Calculated properties

| Formula | Symmetry | Case | Method | Result |
|---|---|---|---|---|
| Y4Ge7 | P2_1, No. 4 | - | r²SCAN | lattice constant a 5.864 Å; lattice constant b 11.77 Å; lattice constant c 7.406 Å |
| indium sulfide (In2S3) | Pbam, No. 55 | Se dopant on a S site (SeS) (site 2 of 3), substitution level 1/24 | r2SCAN+D3(BJ) | lattice constant a 9.585 Å; lattice constant b 13.22 Å; lattice constant c 3.803 Å; mean distance from the doped site to its 3 nearest neighbours 2.640 Å; change in volume per atom 0.660 % |
| baddeleyite titanium dioxide | - | Na dopant on a Ti site (NaTi), substitution level 1/8 | r²SCAN | lattice constant a 4.929 Å; lattice constant b 4.896 Å; lattice constant c 5.228 Å; mean distance from the doped site to its 7 nearest neighbours 2.412 Å; change in volume per atom 7.705 % |
| Mo2RhNi | I4/mmm | - | r²SCAN | lattice constant a 3.750 Å; lattice constant c 7.842 Å; density 10.64 g/cm³; mean distance to the nearest neighbour 2.652 Å; shortest distance between two atoms 2.652 Å |
| Mg3Au2Zn4 | C2/m | Hg substituting for Zn (next to 2 Au, 6 Mg and 2 Zn), 1 in 16 | r²SCAN | lattice constant a 12.86 Å; lattice constant b 4.264 Å; lattice constant c 6.206 Å; mean distance from the doped site to its 10 nearest neighbours 2.914 Å; change in volume per atom 1.274 % |
| BeCu2SiS4 | I-42m | Te substituting for S, 1 in 20 | HSE06 | lattice constant a 5.036 Å; lattice constant c 10.84 Å; mean distance from the doped site to its 4 nearest neighbours 2.473 Å; change in volume per atom 2.182 % |
| ZrTi2Pt9 | P4/mmm, No. 123 | Ta dopant on a Ti site (TaTi), substitution level 1/4 | r²SCAN | lattice constant a 3.964 Å; lattice constant c 11.89 Å; mean distance from the doped site to its 12 nearest neighbours 2.788 Å; change in volume per atom 0.629 % |
| K2InBiCl6 | R3, No. 146 | - | r²SCAN | lattice constant a 7.718 Å; lattice constant c 19.80 Å |
| iron tetraboride (FeB4) | P6_3/mmc, No. 194 | - | r²SCAN | lattice constant a 2.868 Å; lattice constant c 10.05 Å; density 4.598 g/cm³; mean distance to the nearest neighbour 1.766 Å; shortest distance between two atoms 1.689 Å |
| Bi₃Mg₄Rb | P4/mmm | potassium on the rubidium site, 1/4 substitution | r²SCAN | lattice constant a 4.805 Å; lattice constant c 11.34 Å; mean distance from the doped site to its 20 nearest neighbours 4.374 Å; change in volume per atom -0.556 % |
| TaNb2SiC4 | P3m1, No. 156 | - | r²SCAN | lattice constant a 3.296 Å; lattice constant c 11.22 Å |
| Hf2ZrNi4Si4 | C2/m, No. 12 | - | r²SCAN | lattice constant a 7.422 Å; lattice constant b 12.59 Å; lattice constant c 3.831 Å |
| HfZrC | P3m1, No. 156 | - | r²SCAN | lattice constant a 3.304 Å; lattice constant c 5.379 Å |
| Si5C | P2/m, No. 10 | As dopant on a Si site (AsSi) (site 3 of 5), substitution level 1/20 | r²SCAN | lattice constant a 6.271 Å; lattice constant b 3.617 Å; lattice constant c 8.776 Å; mean distance from the doped site to its 4 nearest neighbours 2.392 Å; change in volume per atom 0.326 % |
| Mg2CuGa8 | Cmmm, No. 65 | Zn dopant on a Ga site (ZnGa) (site 2 of 3), substitution level 1/24 | r²SCAN | lattice constant a 5.892 Å; lattice constant b 5.910 Å; lattice constant c 10.88 Å; mean distance from the doped site to its 12 nearest neighbours 2.892 Å; change in volume per atom -0.593 % |
| Hf2Ta2C3N | Pmmm, No. 47 | - | r²SCAN | lattice constant a 3.219 Å; lattice constant b 4.482 Å; lattice constant c 6.442 Å |
| 3R beta-CuCNS | - | Pt dopant on a Cu site (PtCu), substitution level 1/8 | r²SCAN | lattice constant a 3.777 Å; lattice constant c 16.50 Å; mean distance from the doped site to its nearest neighbour 1.991 Å; change in volume per atom 0.186 % |
| Mg5P8 | C2/m, No. 12 | - | r²SCAN | lattice constant a 6.420 Å; lattice constant b 11.11 Å; lattice constant c 7.022 Å |
| layered perovskite Sr2RuO4 | I4/mmm | Bi substituting for Ru, 1 in 5 | r²SCAN | lattice constant a 3.926 Å; lattice constant c 12.82 Å; mean distance from the doped site to its 6 nearest neighbours 2.103 Å; change in volume per atom 4.094 % |
| Ca2RhNiGe2 | P-4m2, No. 115 | Fe dopant on a Rh site (FeRh), substitution level 1/4 | r²SCAN | lattice constant a 4.184 Å; lattice constant c 6.741 Å; mean distance from the doped site to its 4 nearest neighbours 2.414 Å; change in volume per atom -0.105 % |
| Mo7Ag | C2/m | - | r²SCAN | lattice constant a 5.473 Å; lattice constant b 8.908 Å; lattice constant c 5.489 Å |
| Cd5SeTe4 | I-4m2 | - | r²SCAN | lattice constant a 4.587 Å; lattice constant c 32.23 Å; density 5.637 g/cm³; mean distance to the nearest neighbour 2.791 Å; shortest distance between two atoms 2.699 Å |
| BaInSnH | P3m1, No. 156 | Pb dopant on an In site (PbIn), substitution level 1/9 | r²SCAN | lattice constant a 4.804 Å; lattice constant c 5.437 Å; mean distance from the doped site to its nearest neighbour 2.056 Å; change in volume per atom 1.027 % |
| Li2TlMnBr6 | P-1 | - | r²SCAN | lattice constant a 6.584 Å; lattice constant b 6.635 Å; lattice constant c 8.460 Å |